Computed values

We ran HSE06 + SOC on electrons as charge carriers in Cu2HgSnSeS3 [No. 8] and found that its Seebeck coefficient at 600 K (doping 1e+18 per cm³) is -299 μV/K, its Seebeck coefficient at 600 K (doping 1e+19 per cm³) is -135 μV/K and its Seebeck coefficient at 600 K (doping 1e+20 per cm³) is -49 μV/K.